ordered In<sub>0.6</sub>Al<sub>0.4</sub>As<sub>0.2</sub>Sb<sub>0.8</sub> (#160) / r²SCAN / formation energy -0.3 eV per atom
TiNH (#216) / TM / formation energy -0.9 eV per atom
La<sub>3</sub>YO<sub>8</sub> (lanthanum yttrium oxide) (#8) / LDA (remark: doubtful: it includes the strain energy of another functional's geometry) / formation energy -3.3 eV per atom
Mg5SSeTe3 (R3m) / PET-MAD-S 1.6 (machine-learned potential) / formation energy -1.2 eV per atom
FrRbCuAgTe<sub>2</sub> (#12) / SCAN+rVV10 (remark: doubtful: it includes the strain energy of another functional's geometry) / formation energy -0.7 eV per atom
ordered Rb<sub>0.5</sub>Li<sub>0.5</sub>Cl (#63) / r²SCAN / formation energy -2.2 eV per atom
CaLa<sub>3</sub>Cd<sub>4</sub>Si<sub>4</sub> (calcium lanthanum cadmium silicide) (#12) / MACE-MPA-0 (machine-learned potential) / formation energy -0.4 eV per atom
HfGaSe (hafnium gallium selenide) (#129) / PBEsol / formation energy -0.9 eV per atom
Ba<sub>2</sub>RuAgC (barium ruthenium silver carbide) (#123) / HSE06 (remark: doubtful: it includes the strain energy of another functional's geometry) / formation energy 0.1 eV per atom
ordered Zr<sub>0.5</sub>Ti<sub>0.5</sub>Ge (#10) / r²SCAN / formation energy -0.6 eV per atom
ordered La<sub>3</sub>AsSb<sub>0.5</sub>P<sub>0.5</sub>Bi (#12) / HSE06 / formation energy -1.6 eV per atom
CaLaMg4As4 (C2/m) / HSE06 (remark: doubtful: it includes the strain energy of another functional's geometry) / formation energy -1.1 eV per atom
Sr-In compound SrIn<sub>3</sub> (#166) / LDA (remark: doubtful: it includes the strain energy of another functional's geometry) / formation energy -0.3 eV per atom
Pt-Pd-Ni compound PtPdNi<sub>4</sub> (#216) / PET-OMat-S (machine-learned potential) / formation energy 0.0 eV per atom
SnAg2SeSTe (No. 9) / HSE06 / formation energy -0.3 eV per atom
ordered Cd<sub>0.2</sub>Hg<sub>0.4</sub>Zn<sub>0.4</sub>Se (#160) / SevenNet-l3i5 (machine-learned potential) / formation energy -0.5 eV per atom
Hf<sub>2</sub>ZrVN<sub>4</sub> (hafnium zirconium vanadium nitride) (#156) / HSE06 (remark: doubtful: it includes the strain energy of another functional's geometry) / formation energy -1.5 eV per atom
Mg2Cd2ZnTe5 (Imm2) / PBEsol / formation energy -0.6 eV per atom
ordered PbSe<sub>0.75</sub>Te<sub>0.25</sub> (#160) / r²SCAN / formation energy -0.4 eV per atom
HfS<sub>2</sub> (hafnium disulfide) (#29) / AM05 (remark: doubtful: it includes the strain energy of another functional's geometry) / formation energy -1.4 eV per atom
Ag3HF2 (P-3m1) / HSE06 (remark: doubtful: it includes the strain energy of another functional's geometry) / formation energy -0.6 eV per atom
Cr<sub>3</sub>C (chromium carbide) (#71) / MS1 / formation energy 0.4 eV per atom
Nb-Ta-Mo compound Nb<sub>2</sub>TaMo (#47) / HSE06 (remark: doubtful: it includes the strain energy of another functional's geometry) / formation energy -0.1 eV per atom
La-Ir-Al compound LaIrAl<sub>6</sub> (#123) / r²SCAN / formation energy -0.6 eV per atom
ordered SrSn<sub>0.5</sub>Si<sub>0.5</sub>O<sub>3</sub> (#4) / r²SCAN / formation energy -2.7 eV per atom
NiAgIn (Imma) / r²SCAN+rVV10 / formation energy 0.0 eV per atom
Co<sub>2</sub>AuSi<sub>2</sub> (cobalt gold silicide) (#127) / LDA (remark: doubtful: it includes the strain energy of another functional's geometry) / formation energy -0.4 eV per atom
Pd<sub>5</sub>Si (palladium silicide) (#155) / r²SCAN / formation energy -0.3 eV per atom
Hf-Nb-Mn compound HfNbMn<sub>2</sub> (#123) / vdW-DF / formation energy -0.2 eV per atom
Cd<sub>3</sub>BiBr<sub>2</sub>Cl (#6) / PET-OMAD-S (machine-learned potential) / formation energy -0.6 eV per atom
Na-Sr-Hg-Bi compound NaSrHgBi (#216) / HSE06 / formation energy -0.7 eV per atom
NiAu2In (P4/mmm) / PBEsol / formation energy 0.0 eV per atom